{"compound": "hydroxylated α-Al2O3(1-102) (4.1 terminal OH/nm², 4.1 bridging OH/nm²)", "system": "surface Al atom (bonded to 6 O; 1.7 Å below the adsorbate-free surface's top heavy atom) beside reacted HCl (split into Cl (on Al) and H (on O)), θ = 0.82 nm⁻²", "method": "HSE06 ΔSCF on r2SCAN+rVV10 geometries", "remark": "its lab check passed, but had no case like this; its calibration, in a metal, may not carry over; other products may be lower", "Al 2p3/2 core-level binding energy (CLBE, from the surface's pre-adsorption vacuum level, aligned to one measured peak) [eV]": 79.16}
{"compound": "AlN(0001) with a 3:4 ratio of adsorbed F to top-layer Al", "system": "surface Al atom (bonded to 3 N and F; 1.8 Å below the adsorbate-free surface's top heavy atom) beside intact adsorbed acetic acid, θ = 1.00 nm⁻²", "method": "PBEsol ΔSCF on r2SCAN+rVV10 geometries", "remark": "its lab check passed, but had no case like this; the slab has an unscreened polarization field; the slab's own field lowers the top's lines by roughly 0.55 eV against the substrate's; its calibration, in a metal, may not carry over; a bond of the surface opens", "Al 2p3/2 core-level binding energy (CLBE, from the surface's pre-adsorption vacuum level, aligned to one measured peak) [eV]": 80.72}